First-principles data

## monoclinic Ca3Cd2Ge4 [No. 12], in the Ca3In2Ge4 lattice
MS-B86bl results
density of states within about 0.2 eV of the Fermi energy: 0.349 states/eV per atom

## B2 PbS, at 1.5 GPa
PBEsol+D3 results
remark: doubtful
density of states within about 0.2 eV of the Fermi energy: 0.381 states/eV per atom

## orthorhombic Pd5Cu [No. 65]
LDA results
density of states within about 0.2 eV of the Fermi energy: 1.418 states/eV per atom

## YZnAl [P63/mmc], -3.6% biaxial strain in the (0001) plane, other dimensions held
LDA results
remark: doubtful: the average over energy may be far from the value at the Fermi level itself, and can even change the other way
density of states within about 0.2 eV of the Fermi energy: 0.584 states/eV per atom

## cubic NpCo2 [No. 227], (001) plane strained biaxially by +1.5%
PBEsol results
density of states within about 0.2 eV of the Fermi energy: 2.423 states/eV per atom
maximum spin magnetic moment on a single atom: 0.000 Bohr magnetons
total energy per atom referenced to zero strain: 10.72 meV atom⁻¹
avg. in-plane stress (+ = tension): 5.665 GPa
measured: unstrained NpCo2 (Laves phase, Fd-3m): ordered moment 0.5 μB (polycrystal, for Np, 5 K, field-induced ferromagnetic state above 25 kOe, neutron diffraction)

## RuPd3Ge2Si2 [P4mm]
MGGAC results
density of states within about 0.2 eV of the Fermi energy: 0.177 states/eV per atom
spin polarization around the Fermi energy: 12.11 %
maximum spin magnetic moment on a single atom: 0.649 Bohr magnetons

## monoclinic TiZrSe2Te2 [No. 12]
optB88-vdW results
density of states within about 0.2 eV of the Fermi energy: 0.297 states/eV per atom

## hexagonal Ca2Ag [No. 189]
r2SCAN results
remark: doubtful
density of states within about 0.2 eV of the Fermi energy: 0.628 states/eV per atom

## rock-salt InP [No. 225], ε_biax = -1.5% in the (001) plane, all other strains zero
AM05 results
density of states within about 0.2 eV of the Fermi energy: 0.528 states/eV per atom
mean Fermi velocity ⟨v_F⟩: 7.451 10⁵ m/s
total energy per atom referenced to zero strain: 5.828 meV atom⁻¹
avg. in-plane stress (+ = tension): -3.312 GPa

## TaIr3Ga2 [P4/mmm], at 5 GPa
LDA results
density of states within about 0.2 eV of the Fermi energy: 0.269 states/eV per atom

## Ta3W [Immm], +3.6% shear strain between [100] and [010]
r2SCAN results
density of states within about 0.2 eV of the Fermi energy: 0.889 states/eV per atom
mean Fermi velocity ⟨v_F⟩: 5.038 10⁵ m/s
total energy per atom referenced to zero strain: 4.135 meV atom⁻¹
τ: 2.114 GPa

## TaNi [Pm-3m], on the lattice of TaCu
HISS results
density of states within about 0.2 eV of the Fermi energy: 0.476 states/eV per atom
spin polarization around the Fermi energy: -47.92 %
maximum spin magnetic moment on a single atom: 0.460 Bohr magnetons

## hexagonal CuZn2Ge [No. 194], in the IrZn2Ge lattice
PBEsol results
density of states within about 0.2 eV of the Fermi energy: 0.315 states/eV per atom

## orthorhombic Ta [No. 66]
WC results
density of states within about 0.2 eV of the Fermi energy: 0.851 states/eV per atom

## Ta2NiAs [P21/m]
vdW-DF-cx results
density of states within about 0.2 eV of the Fermi energy: 0.516 states/eV per atom

## La2Ir [R-3m]
PBEsol results
density of states within about 0.2 eV of the Fermi energy: 1.009 states/eV per atom
mean Fermi velocity ⟨v_F⟩: 3.980 10⁵ m/s

## tetragonal UCo5Si3 [No. 123]
PBEsol+SOC results
density of states within about 0.2 eV of the Fermi energy: 1.848 states/eV per atom
maximum spin magnetic moment on a single atom: 0.647 Bohr magnetons
maximum magnitude of the site-projected orbital moment: 0.093 Bohr magnetons

## Au2In2SnSb [R3m]
MS-B86bl results
density of states within about 0.2 eV of the Fermi energy: 0.314 states/eV per atom

## monoclinic V2MoTe6 [No. 12], +1.5% uniaxial strain parallel to [100]
HSE06+D3(BJ) results
density of states within about 0.2 eV of the Fermi energy: 0.232 states/eV per atom

## orthorhombic Ti2PdAgGa4 [No. 38]
WC results
density of states within about 0.2 eV of the Fermi energy: 0.700 states/eV per atom

## PdNi2Cu2In [P3m1]
r²SCAN-L results
density of states within about 0.2 eV of the Fermi energy: 0.594 states/eV per atom

## hexagonal Ta4ZnSnC2 [No. 187]
r2SCAN results
density of states within about 0.2 eV of the Fermi energy: 0.504 states/eV per atom

## Pt2Ru2GeSi3 [Pm], on the lattice of Pt2Ni2GeSi3
PBEsol results
density of states within about 0.2 eV of the Fermi energy: 0.579 states/eV per atom

## CrS [P63/mmc], +2.4% biaxial strain in the (0001) plane
PBEsol+SOC results
density of states within about 0.2 eV of the Fermi energy: 0.766 states/eV per atom
maximum spin magnetic moment on a single atom: 2.422 Bohr magnetons
maximum magnitude of the site-projected orbital moment: 0.017 Bohr magnetons
measured: unstrained CrS (C2/c): ordered moment 3.4 μB (for Cr, 77 K)

## NbMo3Co3 [P-6m2], -2.25% uniaxial strain along [11-20]
HSE06 results
density of states within about 0.2 eV of the Fermi energy: 0.621 states/eV per atom

## C15 ScAl2
PBEsol results
density of states within about 0.2 eV of the Fermi energy: 0.632 states/eV per atom

## tetragonal Ni2TaAl [No. 123]
mBEEF results
density of states within about 0.2 eV of the Fermi energy: 0.630 states/eV per atom
mean Fermi velocity ⟨v_F⟩: 4.780 10⁵ m/s

## Pb2NbTaO6 [P4/mmm]
HSE06 results
density of states within about 0.2 eV of the Fermi energy: 0.278 states/eV per atom

## RhPt8 [I4/mmm]
vdW-DF-cx results
density of states within about 0.2 eV of the Fermi energy: 1.902 states/eV per atom

## RuNi2Ga [P4/mmm], on the lattice of FeNi2Ga
HISS results
density of states within about 0.2 eV of the Fermi energy: 0.252 states/eV per atom
spin polarization around the Fermi energy: -31.80 %

## orthorhombic Hf3AlAs [No. 63]
PBEsol results
density of states within about 0.2 eV of the Fermi energy: 0.632 states/eV per atom
G_VRH: 45.37 GPa
polycrystalline Young's modulus (Hill): 120.6 GPa
Poisson's ratio (Hill): 0.329
polycrystalline P-wave velocity: 4.143 km s⁻¹
shear sound speed (polycrystalline): 2.092 km s⁻¹

## orthorhombic ZrNb3Si2 [No. 42]
v2-sregTM results
density of states within about 0.2 eV of the Fermi energy: 0.661 states/eV per atom